Computed values

compound	case	functional	remark	result
amorphous Ga-Zn mixed oxide with a molar Ga-to-Zn ratio of 5:1	O atom (bonded to 2 Ga and 1 Zn at 1.85 to 1.95 Å), defect-free, melt-quenched sample 8	DFT-r2SCAN	such values missed their lab check; a learned potential made the glass; the sign means little, as η is near 1	¹⁷O quadrupole coupling C_Q (eQV_zz/h) -3.40 MHz; quadrupole asymmetry parameter η 0.90
amorphous In-Ga-Zn oxide (In:Ga:Zn = 1:4:1)	O atom (bonded to 2 Ga and 1 Zn at 1.81 to 1.91 Å), defect-free, quenched sample 4	HSE06 on r2SCAN geometries	such values missed their lab check; a learned potential made the glass	¹⁷O quadrupole coupling C_Q (eQV_zz/h) 6.24 MHz
a-InGaZnO (In:Ga:Zn = 2:3:1)	O atom (bonded to 1 In and 2 Ga; 2.10 Å from the defect) at interstitial H (charge +1; as a hydroxyl; nearest metals Zn at 2.3 Å, Ga at 2.6 Å, In at 2.6 Å, In at 2.7 Å and Ga at 2.9 Å)	LAK on r2SCAN geometries	such values missed their lab check; a learned potential made the glass	¹⁷O quadrupole coupling C_Q (eQV_zz/h) 5.32 MHz
amorphous In-Ga mixed oxide with a molar In-to-Ga ratio of 2:1	O atom (bonded to 2 In and 1 Ga; 2.93 Å from the defect) at interstitial H (charge -1; as H on metal; nearest metals In at 1.9 Å, In at 2.3 Å, Ga at 3.0 Å, Ga at 3.1 Å and In at 3.2 Å)	DFT-r2SCAN	such values missed their lab check; a learned potential made the glass; usually not the lowest form at this charge	¹⁷O quadrupole coupling C_Q (eQV_zz/h) 5.97 MHz; quadrupole asymmetry parameter η 0.24
a-InGaZnO (In:Ga:Zn = 10:1:1)	O atom (bonded to 3 In and 1 Ga; 3.05 Å from the defect) at an O vacancy holding one H (charge +1; as H on metal; the missing O was bonded to 2 Ga and 1 Zn; nearest metals Ga at 1.8 Å, Zn at 1.9 Å, Ga at 2.8 Å, Ga at 3.2 Å and In at 3.5 Å)	LAK on r2SCAN geometries	such values missed their lab check; a learned potential made the glass	¹⁷O quadrupole coupling C_Q (eQV_zz/h) 3.39 MHz
amorphous In2O3	O atom (bonded to 3 In; 3.37 Å from the defect) at an O vacancy (charge 0; the missing O was bonded to 4 In; nearest metals In at 1.7 Å, In at 2.2 Å, In at 2.3 Å, In at 2.6 Å and In at 3.8 Å)	HSE06 on r2SCAN geometries	such values missed their lab check; a learned potential made the glass; it may ionize in a larger cell; includes a lasting rearrangement of the glass	¹⁷O quadrupole coupling C_Q (eQV_zz/h) 4.63 MHz
a-InGaZnO (In:Ga:Zn = 1:1:4)	O atom (bonded to 4 Zn; 3.67 Å from the defect) at an O vacancy (charge +2; the missing O was bonded to 1 Ga and 2 Zn; nearest metals Zn at 2.1 Å, Zn at 2.3 Å, Ga at 2.9 Å, Zn at 3.1 Å and Zn at 3.2 Å)	DFT-r2SCAN	such values missed their lab check; a learned potential made the glass	¹⁷O quadrupole coupling C_Q (eQV_zz/h) -2.35 MHz; quadrupole asymmetry parameter η 0.19
amorphous In-Ga mixed oxide with a molar In-to-Ga ratio of 1:2	O atom (bonded to 3 In and 1 Ga; 3.81 Å from the defect) at interstitial H (charge +1; as a hydroxyl; nearest metals Ga at 2.3 Å, In at 2.4 Å, In at 2.6 Å, Ga at 2.7 Å and In at 2.9 Å)	DFT-r2SCAN	such values missed their lab check; a learned potential made the glass	¹⁷O quadrupole coupling C_Q (eQV_zz/h) 1.34 MHz; quadrupole asymmetry parameter η 0.74
a-InGaZnO (In:Ga:Zn = 2:1:3)	O atom (bonded to 2 In and 1 Zn; 3.43 Å from the defect) at an O vacancy holding two H (charge 0; as two H on metals; the missing O was bonded to 1 Ga and 3 Zn; nearest metals Zn at 1.9 Å, Zn at 2.0 Å, Zn at 2.5 Å, Ga at 3.2 Å and Zn at 3.3 Å)	HSE06 on r2SCAN geometries	such values missed their lab check; a learned potential made the glass	¹⁷O quadrupole coupling C_Q (eQV_zz/h) -4.25 MHz
amorphous In-Ga mixed oxide with a molar In-to-Ga ratio of 3:1	O atom (bonded to 3 In; 3.72 Å from the defect) at interstitial H (charge -1; as H on metal; nearest metals In at 1.9 Å, In at 2.0 Å, Ga at 2.7 Å, In at 3.2 Å and In at 3.2 Å)	LAK on r2SCAN geometries	such values missed their lab check; a learned potential made the glass; usually not the lowest form at this charge; includes a lasting rearrangement of the glass	¹⁷O quadrupole coupling C_Q (eQV_zz/h) 3.94 MHz
amorphous In-Ga-Zn oxide (In:Ga:Zn = 2:1:2)	O atom (bonded to 2 In and 2 Zn; 3.94 Å from the defect) at interstitial H (charge -1; as a hydroxyl; nearest metals Zn at 2.3 Å, Zn at 2.4 Å, In at 2.4 Å, Zn at 2.5 Å and Ga at 3.3 Å)	DFT-r2SCAN	such values missed their lab check; a learned potential made the glass; it may ionize in a larger cell; metals trap two of the electrons, and in HSE06 such forms are almost never as stable as charge +1	¹⁷O quadrupole coupling C_Q (eQV_zz/h) 2.14 MHz; quadrupole asymmetry parameter η 0.83
a-InGaZnO (In:Ga:Zn = 4:1:1)	O atom (bonded to 2 Ga and 1 Zn at 1.85 to 1.86 Å), defect-free, melt-quenched sample 7	DFT-r2SCAN	such values missed their lab check; a learned potential made the glass	¹⁷O quadrupole coupling C_Q (eQV_zz/h) 4.90 MHz; quadrupole asymmetry parameter η 0.69
amorphous In-Ga-Zn oxide (In:Ga:Zn = 3:1:1)	O atom (bonded to 2 In and 2 Zn at 1.89 to 2.21 Å), defect-free, quenched sample 6	HSE06 on r2SCAN geometries	such values missed their lab check; a learned potential made the glass	¹⁷O quadrupole coupling C_Q (eQV_zz/h) 1.63 MHz
amorphous Ga-Zn mixed oxide with a molar Ga-to-Zn ratio of 2:1	O atom (bonded to 3 Ga at 1.85 to 2.10 Å), defect-free, melt-quenched sample 5	DFT-r2SCAN	such values missed their lab check; a learned potential made the glass	¹⁷O quadrupole coupling C_Q (eQV_zz/h) 5.36 MHz; quadrupole asymmetry parameter η 0.10
amorphous Ga-Zn mixed oxide with a molar Ga-to-Zn ratio of 1:2	O atom (bonded to 2 Ga and 1 Zn at 1.83 to 2.04 Å), defect-free, melt-quenched sample 4	DFT-r2SCAN	such values missed their lab check; a learned potential made the glass; the sign means little, as η is near 1	¹⁷O quadrupole coupling C_Q (eQV_zz/h) -4.47 MHz; quadrupole asymmetry parameter η 0.98
a-InGaZnO (In:Ga:Zn = 3:2:1)	O atom (bonded to 3 In and 1 Ga; to 2 In and 1 Ga without the defect; 2.51 Å from the defect) at an O vacancy with one H 6.8 Å away (charge +1; as H on metal; the missing O was bonded to 2 In, 1 Ga and 1 Zn; the metals nearest to the vacant site are Zn at 1.9 Å, In at 1.9 Å, Ga at 2.3 Å, In at 2.5 Å and In at 3.4 Å)	HSE06 on r2SCAN geometries	such values missed their lab check; a learned potential made the glass; includes a lasting rearrangement of the glass	¹⁷O quadrupole coupling C_Q (eQV_zz/h) 1.04 MHz
a-InGaZnO (In:Ga:Zn = 1:1:2)	O atom (bonded to 1 In, 1 Ga and 1 Zn; 2.51 Å from the defect) at an O vacancy holding one H (charge -1; as H on metal; the missing O was bonded to 1 In, 1 Ga and 1 Zn; nearest metals Ga at 1.7 Å, In at 2.2 Å, Zn at 2.4 Å, Zn at 3.1 Å and Zn at 3.2 Å)	DFT-r2SCAN	such values missed their lab check; a learned potential made the glass; it may ionize in a larger cell; metals trap two of the electrons, and in HSE06 such forms are almost never as stable as charge +1	¹⁷O quadrupole coupling C_Q (eQV_zz/h) 5.15 MHz; quadrupole asymmetry parameter η 0.24
amorphous In-Zn mixed oxide with a molar In-to-Zn ratio of 1:1	O atom (bonded to 3 In and 1 Zn at 2.15 to 2.20 Å), defect-free, melt-quenched sample 6	HSE06 on r2SCAN geometries	such values missed their lab check; a learned potential made the glass; the sign means little, as η is near 1	¹⁷O quadrupole coupling C_Q (eQV_zz/h) -3.66 MHz
Ga2O3 in the amorphous state	O atom (bonded to 3 Ga; 2.63 Å from the defect) at an O vacancy (charge +2; the missing O was bonded to 3 Ga; nearest metals Ga at 2.0 Å, Ga at 2.2 Å, Ga at 2.6 Å, Ga at 3.1 Å and Ga at 3.4 Å)	HSE06 on r2SCAN geometries	such values missed their lab check; a learned potential made the glass	¹⁷O quadrupole coupling C_Q (eQV_zz/h) 6.55 MHz
a-InGaZnO (In:Ga:Zn = 1:2:1)	O atom (bonded to 2 Ga and 2 Zn; 3.23 Å from the defect) at an O vacancy holding one H (charge -1; as H on metal; the missing O was bonded to 2 Ga and 1 Zn; nearest metals Ga at 1.4 Å, Ga at 2.1 Å, Zn at 2.6 Å, Ga at 2.9 Å and Ga at 3.1 Å)	LAK on r2SCAN geometries	such values missed their lab check; a learned potential made the glass; it may ionize in a larger cell; metals trap two of the electrons, and in HSE06 such forms are almost never as stable as charge +1	¹⁷O quadrupole coupling C_Q (eQV_zz/h) -2.83 MHz
amorphous In-Zn mixed oxide with a molar In-to-Zn ratio of 1:5	O atom (bonded to 2 In and 2 Zn; 2.67 Å from the defect) at an O vacancy holding one H (charge -1; as H on metal; the missing O was bonded to 1 In and 3 Zn; nearest metals Zn at 1.7 Å, Zn at 1.9 Å, In at 2.1 Å, Zn at 2.6 Å and Zn at 2.9 Å)	HSE06 on r2SCAN geometries	such values missed their lab check; a learned potential made the glass; it may ionize in a larger cell; metals trap two of the electrons, and in HSE06 such forms are almost never as stable as charge +1	¹⁷O quadrupole coupling C_Q (eQV_zz/h) 3.49 MHz
amorphous In-Ga mixed oxide with a molar In-to-Ga ratio of 1:5	O atom (bonded to 1 In and 2 Ga at 1.89 to 2.17 Å), defect-free, melt-quenched sample 4	DFT-r2SCAN	such values missed their lab check; a learned potential made the glass	¹⁷O quadrupole coupling C_Q (eQV_zz/h) 3.82 MHz; quadrupole asymmetry parameter η 0.15
amorphous In-Ga-Zn oxide (In:Ga:Zn = 5:1:3)	O atom (bonded to 2 In, 1 Ga and 1 Zn at 1.88 to 2.26 Å), defect-free, quenched sample 5	HSE06 on r2SCAN geometries	such values missed their lab check; a learned potential made the glass	¹⁷O quadrupole coupling C_Q (eQV_zz/h) 3.55 MHz
amorphous Ga-Zn oxide (Ga:Zn = 1:1)	O atom (bonded to 3 Ga; 3.01 Å from the defect) at interstitial H (charge -1; as a hydroxyl; nearest metals Zn at 2.6 Å, Ga at 2.6 Å, Zn at 2.7 Å, Zn at 2.8 Å and Ga at 2.9 Å)	DFT-r2SCAN	such values missed their lab check; a learned potential made the glass; metals trap two of the electrons	¹⁷O quadrupole coupling C_Q (eQV_zz/h) 5.45 MHz; quadrupole asymmetry parameter η 0.73